## hydroxylated bixbyite In2O3(111), with 3.4 bridging OH per nm², surface In atom (bonded to 5 O, and to S of the adsorbate; 1.4 Å below the adsorbate-free surface's top heavy atom; one of 2 alike) beside the adsorbed product of the step OH* + H2S → SH* + H2O, coverage 0.56 per nm²
HSE06 ΔSCF on r²SCAN+rVV10 geometries results
remark: its lab check passed, but had no case like this; the product may have lower forms
core-level In 3d5/2 binding-energy shift (relative to the substrate's own line): 0.20 eV